Simulation summary

crystal & space group & method & result & observed \\
\hline
IrV2O6 (iridium vanadium oxide) & P-31m & r2SCAN+U & density 7.32 g/cm³; states at Fermi level 0.343 per eV per atom & - \\
FeRhGa2 & I4/mmm & DFT (r2SCAN) & density 9.31 g/cm³; energy above competing phases 108 meV/atom; cohesive energy 4.30 eV/atom; states at Fermi level 0.28 per eV per atom & - \\
GaCrGeS5 & P1 & r2SCAN+rVV10 & density 3.55 g/cm³; energy above competing phases 22 meV/atom; cohesive energy 4.00 eV/atom & - \\
Sc10Ti13N27 (scandium titanium nitride) & C2/m & DFT (r2SCAN) & density 4.39 g/cm³; energy above competing phases 49 meV/atom; cohesive energy 6.47 eV/atom; states at Fermi level 0.10 per eV per atom & - \\
Ba3Ru2P4 (barium ruthenium phosphide) & C2/c & DFT (r2SCAN) & density 5.19 g/cm³; energy above competing phases 47 meV/atom; cohesive energy 4.69 eV/atom; states at Fermi level 0.25 per eV per atom & - \\
Nb3Si2 (niobium silicide) & P4/mbm & DFT (r2SCAN) & density 7.01 g/cm³; cohesive energy 6.43 eV/atom; states at Fermi level 0.658 per eV per atom & - \\
intermetallic NaHgBi & Pnma & r2SCAN+rVV10 & density 8.37 g/cm³; energy above competing phases 46 meV/atom; cohesive energy 1.70 eV/atom; states at Fermi level 0.18 per eV per atom & - \\
TiSi2N4 & Pnma & DFT (r2SCAN) & density 3.79 g/cm³; energy above competing phases 160 meV/atom; cohesive energy 6.00 eV/atom & - \\
Zn3InSi (zinc indium silicide) & Amm2 & DFT (r2SCAN) & density 6.26 g/cm³; energy above competing phases 49 meV/atom; cohesive energy 2.25 eV/atom; states at Fermi level 0.27 per eV per atom & - \\
TaO2 (tantalum oxide) & Immm & r2SCAN+rVV10 & density 9.05 g/cm³; cohesive energy 7.61 eV/atom & TaO2 (phase not stated): density = 10 g/cm³ (tetragonal) \\
Ti2OSe2 & P2_1/m & r2SCAN+rVV10 & density 4.95 g/cm³; energy above competing phases 85 meV/atom; cohesive energy 5.53 eV/atom; states at Fermi level 0.18 per eV per atom & - \\
Fe3Ni3Sb4 (iron nickel antimonide) & Pm & r2SCAN+rVV10 & density 8.42 g/cm³; energy above competing phases 23 meV/atom; cohesive energy 4.22 eV/atom; states at Fermi level 0.50 per eV per atom & - \\